We ran HSE06 on r2SCAN geometries on an O atom (bonded to 2 In and 1 Ga at 1.85 to 2.11 Å) in low-density amorphous InGaZnO₄ (5.53 g/cm³) (defect-free quenched configuration #7) (remark: such values missed their lab check; a learned potential made the glass) and found that its ¹⁷O quadrupolar coupling constant C_Q is 4.08 MHz.